DFT results

When WMo2O6 (P42/mnm) is calculated with r2SCAN+U, the bulk modulus K is 219 GPa.

We ran r2SCAN on Hf₃Sc₂ (Cmcm) and found that its bulk modulus K is 84 GPa.